Computed values

Compound  Space group  Functional  Incompressibility [GPa]
B4As3P  Cm  r2SCAN meta-GGA  149
SrAuSi2P3  P2_1/m  GGA-PBEsol  44
Ta6SeS  Pm-3  SevenNet-l3i5 (machine-learned potential)  220
PrTeF  P4/nmm  SevenNet-l3i5 (machine-learned potential)  74